SevenNet-0 (machine-learned potential) gives As1 Ga1 In2 P2 (11-20) (P3m1, trigonal) (film 8.2 angstroms in thickness) a surface energy σ of 0.47 J m⁻².
WC predicts that As2 Ga1 In2 Sb1 (11-20) (P3m1, trigonal) (film 8.6 angstroms in thickness) (remark: doubtful: it includes the strain energy of another functional's geometry) has a surface energy σ of 0.43 J m⁻².
DFT-LDA predicts that Au1 Bi2 Pd1 Sn6 (001) (P2, monoclinic) (film 17.6 angstroms in thickness) (remark: doubtful: it includes the strain energy of another functional's geometry) has a surface energy σ of 0.57 J m⁻².
DFT (PBEsol) gives the (100) surface of V2SeS (Pmmn) (9.6 Å film) a surface energy σ of 1.17 J m⁻².
CHGNet 0.3.0 (machine-learned potential) predicts that Mo3 Si8 W1 (010) (Immm, orthorhombic) (film 3.9 angstroms in thickness) has a surface energy σ of 0.88 J m⁻².
DFT (PBE) gives cubic aluminum antimonide (110) (film 4.4 angstroms in thickness) (remark: doubtful: it includes the strain energy of another functional's geometry) a surface energy σ of 0.48 J m⁻².
DFT (PBEsol) predicts that Ge2 Sn1 Te3 (010) (Cm, monoclinic) (film 4.2 angstroms in thickness) has a surface energy σ of 0.27 J m⁻².
PET-OMat-S (machine-learned potential) gives As2 In3 P1 (11-20) (P3m1, trigonal) (film 8.6 angstroms in thickness) a surface energy σ of 0.47 J m⁻².
MACE-MPA-0+D3(BJ) (machine-learned potential) predicts that Mg1 O4 Zn3 (010) (Cm, monoclinic) (film 8.1 angstroms in thickness) has a surface energy σ of 1.36 J m⁻².
DFT (PBEsol) gives C2 Ge1 Si1 (110) (P4/mmm, tetragonal) (film 8.5 angstroms in thickness) (remark: doubtful: it includes the strain energy of another functional's geometry) a surface energy σ of 1.05 J m⁻².
DFT (PBEsol) gives Ge1 Ni2 Si1 (010) (P2_1/m, monoclinic) (film 6.8 angstroms in thickness) a surface energy σ of 1.91 J m⁻².
DFT (PBE) predicts that Co1 Mn1 (11-20) (P-6m2, hexagonal) (film 8.5 angstroms in thickness) (remark: doubtful: it includes the strain energy of another functional's geometry) has a surface energy σ of 3.38 J m⁻².
DFT (r2SCAN) predicts that Au9 Hg1 Sn2 (100) (C2, monoclinic) (film 4.4 angstroms in thickness) has a surface energy σ of 0.74 J m⁻².
DFT (r2SCAN) gives Al3 Cu1 (111) (Pm-3m, cubic) (film 11.4 angstroms in thickness) (remark: doubtful: it includes the strain energy of another functional's geometry) a surface energy σ of 0.83 J m⁻².
MACE-MPA-0 (machine-learned potential) gives N3 Nb1 Ta2 (010) (Ima2, orthorhombic) (film 8.9 angstroms in thickness) a surface energy σ of 2.22 J m⁻².
DFT-LDA predicts that Ag3 Zn1 (010) (C2/m, monoclinic) (film 4.3 angstroms in thickness) has a surface energy σ of 1.35 J m⁻².
WC predicts that the (010) face of nickel monophosphide (NiP) (Pbca, orthorhombic) (film 10.3 angstroms in thickness) (remark: doubtful: it includes the strain energy of another functional's geometry) has a surface energy σ of 1.22 J m⁻².
Experimentally, TiO2 (rutile, P42/mnm) has a mean surface energy of 2.2 J/m² (calorimetry). DFT (r2SCAN) gives the (010) surface of TiO2-II (Pbcn) (5.6 Å film) a surface energy σ of 1.09 J m⁻².
vdW-DF2 gives Al1 Au1 Cu2 (110) (Pmmm, orthorhombic) (film 4.4 angstroms in thickness) a surface energy σ of 0.77 J m⁻².
LAK gives Hg1 Pb1 S2 (11-20) (R3m, rhombohedral) (film 4.1 angstroms in thickness) (remark: doubtful: it includes the strain energy of another functional's geometry) a surface energy σ of 0.13 J m⁻².
DFT (PBE) gives zinc-blende gallium nitride (110) (F-43m, cubic) (film 6.4 angstroms in thickness) a surface energy σ of 1.67 J m⁻².
MACE-MPA-0 (machine-learned potential) predicts that Hg2 Rb1 (100) (Imma, orthorhombic) (film 10.6 angstroms in thickness) has a surface energy σ of 0.18 J m⁻².
PET-MAD-S 1.6 (machine-learned potential) predicts that the (001) surface of GaCl2 (Pnna) (14.2 Å film) has a surface energy σ of 0.07 J m⁻².
PET-OMAD-S (machine-learned potential) gives Cd1 S2 Zn1 (11-20) (R3m, rhombohedral) (film 7.9 angstroms in thickness) a surface energy σ of 0.39 J m⁻².
DFT (PBE) predicts that As1 Ga2 P1 (11-20) (P3m1, trigonal) (film 7.9 angstroms in thickness) has a surface energy σ of 0.53 J m⁻².
DFT (PBEsol) predicts that Al1 Co1 Cu1 (110) (I4mm, tetragonal) (film 10.0 angstroms in thickness) has a surface energy σ of 2.05 J m⁻².
Experiment gives SiO2 (phase not stated) a mean surface energy of 0.287 J/m². PBE+D3 predicts that the (110) surface of stishovite (SiO2) (P42/mnm) (9.0 Å film) (remark: doubtful: it includes the strain energy of another functional's geometry) has a surface energy σ of 1.73 J m⁻².
DFT (r2SCAN) gives the (10-10) surface of BaCl2 (P-62m) (6.9 Å film) a surface energy σ of 0.34 J m⁻².
DFT (PBE) gives the (010) surface of CoAs (Pnma) (7.0 Å film) a surface energy σ of 1.23 J m⁻².
PET-OMat-S (machine-learned potential) gives hcp rhodium (0001) (film 19.5 angstroms in thickness) a surface energy σ of 2.03 J m⁻².
MACE-MPA-0 (machine-learned potential) gives Ge1 Hf1 O7 Sc2 (010) (Cm, monoclinic) (film 13.2 angstroms in thickness) a surface energy σ of 1.12 J m⁻².
DFT (PBEsol) gives Ni1 Pt1 (11-20) (R-3m, rhombohedral) (film 5.3 angstroms in thickness) (remark: doubtful: it includes the strain energy of another functional's geometry) a surface energy σ of 2.74 J m⁻².